First-principles data

r2SCAN+rVV10 gives Hf₀.₆₂Mg₀.₂₃Zr₀.₁₅O₁.₀₅₇N₀.₄₇₅ glass (remark: a learned potential made the glass) a gravimetric density of 8.039 g/cm3, a Young's modulus of elasticity of 151 GPa, a mean cationic coordination number ⟨CN⟩ of 5.74, an average bond length of 2.116 angstrom and a formation energy per atom (E_form) of -2.91 eV atom⁻¹.